Formula; Symmetry; Case; Theory; Volume per atom [Å³ per atom]
SnAg4Pd2Mg8Si; C2/m; at 6 GPa; PET-MAD-S 1.6 (machine-learned potential); 16.6